| Formula | Space group | System | Theory | Remark | Result |
|---|---|---|---|---|---|
| ordered Hf0.5Ti0.5SeTe | Pm, #6 | - | HSE06+D3(BJ) | - | E_f -1.14 eV/atom |
| NbTiMo2 | F-43m, #216 | - | LAK | - | DOS within ~0.2 eV of EF 1.177 states/eV per atom; mean Fermi speed 4.786 10⁵ m/s |
| indium monotelluride | R3m, #160 | - | PET-MAD-S 1.6+D3(BJ) (machine-learned potential) | - | wavenumber of the lowest-lying optical phonon at the Brillouin zone centre (negative if imaginary) 33.16 1/cm |
| ordered Mg2Sn0.5Si0.5O4 | P3m1, #156 | - | TPSS | - | cell volume per atom 11.5 Å³/atom |
| Y2CoRh2Ge | C2/m, #12 | - | DFT-PBEsol | - | cell volume per atom 16.6 Å³/atom |
| PtCu3 | P63/mmc, #194 | - | EAM (force field) | - | cell volume per atom 11.8 Å³/atom |
| BaLu2Se3 | P-3m1, #164 | - | hybrid DFT (HSE06) | - | calculated band gap 0.00 eV |
| 2H-barium nickelate | P63/mmc, #194 | - | DFT-PBEsol | without LO-TO splitting | highest Γ-point phonon frequency 642 1/cm |
| K2LaYO4 | P2/m, #10 | sheared by +3.38% between the [010] and [001] axes | r²SCAN+D3(BJ) | - | wavenumber of the lowest-lying optical phonon at the Brillouin zone centre (negative if imaginary) 86.99 1/cm; mean high-frequency relative permittivity 3.426; n_avg (long-wavelength limit, mean over directions) 1.851 |
| Ba3HfZrTiO9 | P3m1 | - | r²SCAN+D3(BJ)-ATM | - | mean high-frequency relative permittivity 4.847; n_avg (long-wavelength limit, mean over directions) 2.201; extraordinary minus ordinary refractive index -0.003 |
| Sc3RuAl3Sn2 | P-62m, #189 | - | DFT-PBEsol | - | DOS within ~0.2 eV of EF 0.339 states/eV per atom; Hill-averaged shear modulus GH 57.48 GPa; modulus of elasticity (Hill average) 143.0 GPa; C11 151.9 GPa; C12 53.74 GPa; C13 66.95 GPa |
| L21 ZrPd2Al | - | - | PBEsol+SOC | - | DOS within ~0.2 eV of EF 0.690 states/eV per atom; mean Fermi speed 3.917 10⁵ m/s |
| Fr2Cs2CuBr3 | Cmmm | - | PET-MAD-S 1.6+D3(BJ) (machine-learned potential) | - | Hill-averaged shear modulus GH 5.63 GPa; modulus of elasticity (Hill average) 14.45 GPa; highest phonon frequency at q = 0 for the cell used in the calculation 83.64 1/cm; energy of mixing ΔE_mix (reference states: Fr4CuBr3 and Cs4CuBr3, both in space group Cmmm) -13.34 meV atom⁻¹; VRH Poisson's ratio 0.282; polycrystalline P-wave velocity 2.042 km s⁻¹ |
| CaHgO2 | P63/mmc, #194 | - | vdW-DF2 | - | cell volume per atom 18.7 Å³/atom |
| Ba2ZrS2Te2 | I4/mmm, #139 | - | MGGAC | - | CBM effective mass 0.33 mₑ |
| AcSBr | P4/nmm, #129 | +1.2% strain applied along the [001] axis | DFT (r2SCAN) | - | a-axis lattice constant 5.115 Å; c-axis lattice parameter 7.427 Å; mass per unit volume 5.795 g/cm^3; mean nearest-neighbour distance 3.106 Å; minimum first-shell distance around S 2.972 Å; largest S–ligand distance in the first coordination shell 2.972 Å |